First-principles data

Crystal; Space group; System; Theory; Result; observed
RuCrAs2; Pmc2_1; -; WC; net magnetic moment μ 0.57 μ_B/atom; -
TiNaNBr; R3m; biaxially strained by +1% in the (11-20) plane; PBE; calculated bandgap 0.00 eV; -
Ga2MgN2F2; F-43m; -; r²SCAN; electron band mass 0.21 m_0; -
rutile VO2; P42/mnm; -; PBEsol; net magnetic moment μ 0.33 μ_B/atom; -
HgZn5Se6; Pm; +1% biaxial strain in the (001) plane; HSE06@PBE; calculated direct gap E_g,dir 1.585 eV; -
TiSiO4; Cmcm; -; rigid-ion Morse (force field); volume per atom 11.0 A^3/atom; -
La2CaTe4; I-42d; -; PBEsol; electron band mass 0.41 m_0; -
4H-SnS2; -; -; GW (G₀W₀@PBE); calculated direct gap E_g,dir 2.234 eV; SnS2 (CdI2 type (C6), P-3m1): smallest direct gap 2.88 eV (direct transition, optical absorption)
GaB3Sb4; Amm2; -; r²SCAN; "G_Hill 63.50 GPa; polycrystalline Young's modulus (Hill) 152.3 GPa; Poisson's ratio (Voigt–Reuss–Hill average) 0.199; Vickers hardness (empirical model) 9.588 GPa; longitudinal wave velocity of the polycrystalline aggregate 5.352 km s⁻¹; shear sound speed (polycrystalline) 3.280 km s⁻¹"; -
Sb2SeTe2; -; 2D sheet; HSE06; calculated bandgap 1.10 eV; -
Ni5Pd4Fe2Mn; Pmm2; biaxially strained by +2.4% in the (100) plane, cell otherwise fixed; PBEsol; "mean nearest-neighbor separation 2.553 angstrom; minimum distance from Mn to its nearest neighbors 2.627 angstrom; distance from Mn to its farthest first-shell neighbor 2.831 angstrom"; -
AlGaAsSb; R3m; -; GW (G₀W₀@PBE); calculated bandgap 0.94 eV; -